r2SCAN with semicore states predicts that a Ga atom (bonded to 4 O at 1.83 to 1.92 Å) in amorphous phase of InGaZnO4 (3 K/ps quench) (no defects, quench #8) (remark: such values missed their lab check; a learned potential made the glass) has a nuclear quadrupole coupling constant C_Q of ⁷¹Ga of 14.8 MHz.